Y2PdPt3Al4 (space group P-4m2) was studied in DFT (r2SCAN), where its states at Fermi level with spin-orbit coupling equals 0.68 per eV per atom.

Within r2SCAN+rVV10 shifted to the HSE06 gap, FrAgCu2Se2 (space group C2/m) is found to have a refractive index at long wavelengths of 2.24, an electronic permittivity of 5.03, a refractive index at 589 nm of 2.44, a birefringence at long wavelengths of 0.167, a birefringence at 589 nm of 0.336 and an onset of direct absorption at 1 per μm of 2.66 eV.